Within r2SCAN meta-GGA, Mg substituting for Ti in L12 TiAl3 (space group Pm-3m) (1 in 8) is found to have a substitutional energy of 1.86 eV.
Within r2SCAN meta-GGA, a neutral vacant Zr site in CrTi₂ZrN₄ (space group P4/mmm, #123) (calculated in a cell of 32 atoms) (remark: doubtful) is found to have a net spin magnetisation per cell of 10.99 μB.
C substituting for Si in Mn5Si3-type Ti₅Si₃ (substituted fraction x = 1/12) was studied in r2SCAN meta-GGA, where its N(E) within ~0.4 eV of E_F equals 0.647 states/eV per atom.
Within BEEF-vdW, the (001) face of IrPtGe₂ (space group P2₁/m, #11) (film thickness 6.2 Å) is found to have a N(E) within ~0.2 eV of E_F of 0.421 states/eV per atom.
Within r2SCAN+rVV10, Sc3RuPd2 (space group P4/mmm) is found to have a computed E_gap of 0.00 eV.
Ga substituting for Al in MnAlF₅ (space group Cmcm, #63) (substituted fraction x = 1/6) was studied in HSE06 hybrid DFT, where its substitutional energy equals 3.86 eV.
A 2D sheet of ZrPtSe₂Te₂ (space group Cm, #8) (number of layers: 1) was studied in HSEsol, where its computed E_gap equals 0.75 eV.
Within r2SCAN meta-GGA, TiTaV₂O₆ (space group R3, #146) (remark: doubtful: the average over energy may be far from the value at the Fermi level itself, and can even change the other way) is found to have a N(E) within ~0.4 eV of E_F of 0.329 states/eV per atom.
Bi substituting for Cd in CdSe (space group Fm-3m) (1 in 16) was studied in AM05, where its N(E) within ~0.4 eV of E_F equals 0.087 states/eV per atom.
Within DFT (PBEsol), AuCu₅AgIn₂ (space group Cm, #8) is found to have a polycrystalline longitudinal sound velocity of 4.033 km s⁻¹, a polycrystalline transverse sound velocity of 1.724 km s⁻¹ and a Debye temperature from elastic constants of 237.1 K.
Within r2SCAN meta-GGA, Hf substituting for Sc (site 3 of 3) in Y2Sc3In2N7 (space group R3m) (1 in 9) (remark: doubtful) is found to have a substitutional energy of 0.09 eV.
Within HSE06 hybrid DFT, the (100) face of HfZrCoSi₂ (space group I-4m2, #119) (film thickness 5.7 Å) is found to have a N(E) within ~0.2 eV of E_F of 0.281 states/eV per atom, a spin polarization around the Fermi energy of 31.98 % and a maximum spin magnetic moment on a single atom of 1.710 μB.
Within r2SCAN+rVV10, a neutral Se-on-S antisite (site 1 of 2) in Cd8S3Se3Te2 (space group Pm) (32-atom cell, from the pure elements) (remark: doubtful: it includes the strain energy of another functional's geometry) is found to have a defect formation energy of 0.18 eV.
Within vdW-DF-C09, alpha-MoB₂ (space group P6/mmm, #191) is found to have a N(E) within ~0.4 eV of E_F of 0.491 states/eV per atom.
The (001) face of Pd₇ZnSb₂As₂ (space group I4/mmm, #139) (film thickness 14.9 Å) was studied in GAM, where its computed E_gap equals 0.00 eV.
Ga substituting for Si (next to 4 Mo, 2 Si and 4 Ti) in Ti4Mo2Si5 (space group C2/c) (1 in 20) was studied in r2SCAN meta-GGA, where its substitutional energy equals 0.64 eV.
Within DFT (PBEsol), the (110) surface of Ti2MoAl (space group P4/mmm) (6.8 Å film) is found to have a N(E) within ~0.2 eV of E_F of 1.130 states/eV per atom.
The (110) surface of AuInSb (space group F-43m) (7.1 Å film) was studied in WC, where its computed E_gap equals 0.00 eV.
Zn substituting for Cu in Hf₃Cu (space group P4/mmm, #123) (substituted fraction x = 1/8) was studied in BEEF-vdW, where its N(E) within ~0.4 eV of E_F equals 0.936 states/eV per atom.
Within r2SCAN meta-GGA, a neutral vacant N site in Sr₆AuN (space group C2/m, #12) (calculated in a cell of 32 atoms) is found to have a N(E) within ~0.4 eV of E_F of 0.769 states/eV per atom.
Within r2SCAN+D3(BJ), Ta₂WVS₈ (space group Pmm2, #25) is found to have a lattice parameter a of 3.260 Å, a unit cell dimension b of 12.22 Å, a lattice constant c of 5.640 Å, a ρ of 6.306 g/cc, an average distance from each atom to its closest neighbor of 2.412 Å and an average distance from Ta to its 6 nearest neighbors of 2.445 Å.
Within r2SCAN meta-GGA, P substituting for S (site 2 of 2) in MgCd₂S₃ (space group Immm, #71) (substituted fraction x = 1/15) is found to have a lattice parameter a of 3.789 Å, a unit cell dimension b of 5.401 Å, a lattice constant c of 11.45 Å, an average distance from the dopant site to its 6 nearest neighbors of 2.676 Å and an atomic volume change ΔΩ/Ω_0 of 0.224 %.
ScSb₅Se₃Te₆ (space group P1, #1) was studied in r2SCAN+D3(BJ), where its lattice parameter a equals 4.151 Å, its unit cell dimension b equals 11.07 Å and its lattice constant c equals 11.25 Å.
Co substituting for Ta in TaTe₄ (space group C2/c, #15) (substituted fraction x = 1/6) was studied in DFT (PBEsol), where its lattice parameter a equals 9.201 Å, its unit cell dimension b equals 9.186 Å, its lattice constant c equals 6.825 Å, its average distance from the dopant site to its 8 nearest neighbors equals 2.770 Å and its atomic volume change ΔΩ/Ω_0 equals 0.329 %.
Cu substituting for Zn in ZnAl (space group P4/mmm, #123) (substituted fraction x = 1/16) was studied in HISS, where its N(E) within ~0.4 eV of E_F equals 0.254 states/eV per atom.
Nb substituting for Si in thortveitite (Sc2Si2O7) (space group C2/m) (1 in 8) was studied in EV93, where its net spin magnetisation per cell equals 0.999 μB and its maximum spin magnetic moment on a single atom equals 0.648 μB.
Within r2SCAN meta-GGA, the (010) face of TiVS₃ (space group P2₁/m, #11) (film thickness 9.7 Å) is found to have a γ_surf of 0.83 J/m^2.
The (100) face of IrBiS (space group Pca2₁, #29) (film thickness 12.3 Å) was studied in HISS+SOC, where its computed minimum vertical band gap equals 0.937 eV.
Ti₂WTa₂C₅ (space group R3m, #160) was studied in v2-sregTM, where its N(E) within ~0.4 eV of E_F equals 0.307 states/eV per atom.
A neutral S-on-Se antisite in Al2S2Se (space group I41md) (40-atom cell, from the pure elements) was studied in r2SCAN meta-GGA, where its defect formation energy equals -0.30 eV.
YSc₂Zn (space group P4/mmm, #123) was studied in r2SCAN+rVV10, where its N(E) within ~0.4 eV of E_F equals 1.149 states/eV per atom.
The (101) surface of Rb2VCl4Br2 (space group I4/mmm) (11.5 Å film) was studied in DFT (PBEsol), where its E_vac − E_F equals 5.34 eV.